Calculated properties

Within DFT (PBE), an ultrathin sheet of Ti<sub>3</sub>TeS<sub>2</sub>Se<sub>3</sub> (remark: doubtful: it includes the strain energy of another functional's geometry) is found to have an enthalpy of mixing from the two-dimensional end members TiSSe and TiTeSe of the same structure type of 13.16 meV atom⁻¹.